DFT results

DFT (PBEsol) predicts that Ga$_2$PSb (#156) has a mean density of states in a window of roughly ±0.2 eV centred on E$_F$ of 0.057 states/eV per atom, a Voigt–Reuss–Hill shear modulus of 36.49 GPa, a VRH-averaged elastic modulus E of 91.76 GPa, a C11 of 113.8 GPa, a C12 of 41.41 GPa and a C13 of 28.16 GPa.
DFT (PBE) predicts that B2 BeNi has a mean density of states in a window of roughly ±0.2 eV centred on E$_F$ of 0.484 states/eV per atom and a mean Fermi velocity ⟨v$_F$⟩ of 4.204 10⁵ m/s.
DFT (r2SCAN) gives Al$_2$RhNi (#123) a mean density of states in a window of roughly ±0.2 eV centred on E$_F$ of 0.492 states/eV per atom and a mean Fermi velocity ⟨v$_F$⟩ of 5.383 10⁵ m/s.
optB86b-vdW predicts that Ga$_2$Y (#191) (-2.25% biaxial strain in the (11-20) plane) (remark: doubtful: the average over energy may be far from the value at the Fermi level itself, and can even change the other way) has a mean density of states in a window of roughly ±0.2 eV centred on E$_F$ of 0.430 states/eV per atom.